Simulation summary

According to r²SCAN ΔSCF, a Ga atom (neighbours O at 1.85, 1.89, 1.95 and 2.03 Å; H at 1.74 Å; nearest metal Ga at 2.88 Å; 1.74 Å from the defect) at an O vacancy holding two H (charge 0; as two H on metals; the missing O was bonded to 2 In and 2 Ga; nearest metals Ga at 1.8 Å, In at 2.1 Å, Ga at 2.4 Å, In at 2.5 Å and In at 3.6 Å) in amorphous InGaZnO4 (cooled at 270 K/ps) (remark: not checked against measurements; a learned potential made the glass) has a ΔBE(Ga 2p) relative to the Ga mean in the defect-free film of 0.17 eV.